Computed values

Calculations on the GeSb₂Te₄(101̄1) surface in R3̄m, rhombohedral (11.0 Å slab) with DFT-PBE yield a vacuum work function of 4.34 eV.
With DFT-PBE, we obtain for the Pd(001) surface (17.7 Å slab) a vacuum work function of 5.09 eV. As measured, Pd (fcc (A1), Fm-3m) has a work function of 4.99 eV.
Calculations on the Sn₈CuAu(100) surface in C222, orthorhombic (9.7 Å slab) with WC yield a vacuum work function of 4.21 eV.
With DFT-PBEsol, we obtain for the Cu₂Co(001) surface in I4/mmm, tetragonal (11.0 Å slab) a vacuum work function of 4.71 eV.
With DFT-PBEsol, we obtain for the (110) surface of δ-TiH2 in Fm-3m (10.8 Å film) a vacuum work function of 3.25 eV.
Calculations on a (001) film of Fe (about 13 Å thick) with MS2 yield a vacuum work function of 3.83 eV.
With DFT-r2SCAN, we obtain for the Sn₂Hf(0001) surface in P6₂22, hexagonal (12.6 Å slab) a vacuum work function of 4.02 eV.
Calculations on a freestanding sheet of MoNbS₄ in Cm, monoclinic (1 layer thick) with PBE+D3(BJ) yield a vacuum work function of 5.99 eV.
Calculations on the TiGeSi(001) surface in C2/c, monoclinic (10.8 Å slab) with DFT-PBEsol yield a vacuum work function of 3.97 eV.
Calculations on the TiHfN₂(110) surface in P4/mmm, tetragonal (4.3 Å slab) with DFT-r2SCAN yield a vacuum work function of 2.65 eV.
Calculations on the PdPtSi₂(100) surface in Pmn2₁, orthorhombic (3.5 Å slab) with DFT (LDA) yield a vacuum work function of 5.03 eV.
Calculations on a thin (112̄0)-oriented layer of Bi (≈9 Å thick, Bi → Sb substitution at the outermost Bi sites) with DFT-PBEsol yield a vacuum work function of 4.48 eV.
With AM05, we obtain for the CuCoSi₂(010) surface in Pmc2₁, orthorhombic (5.6 Å slab) a vacuum work function of 3.94 eV.
With DFT-PBEsol, we obtain for the Fe₂KAs₂(101) surface in I4/mmm, tetragonal (7.1 Å slab) a vacuum work function of 3.99 eV.
With WC, we obtain for a thin (110)-oriented layer of Ni₂Mn (≈8 Å thick, Ni → Fe substitution at the outermost Ni sites) a vacuum work function of 4.19 eV.
With DFT-PBE, we obtain for the (10-11) surface of alpha-Zr in P63/mmc (9.9 Å film) a vacuum work function of 3.83 eV. As measured, Zr (α, P63/mmc) has a work function of 4.05 eV.